ωB97X-D3(BJ) predicts that the homogeneous gas-phase protolytic reaction between Sc(NH2)2Br and NH3 producing Sc(NH2)3 and HBr has a distance between the newly bonded Sc and N atoms in the first product of 2.00 Å, a Mayer bond index for the Sc-N bond formed in the first product of 0.96, a net atomic charge of Sc in the first product by Hirshfeld partitioning of 0.76 e, a H-Br distance (new bond, second product) of 1.42 Å and a H–Br Mayer bond order in the second product (new bond) of 0.99.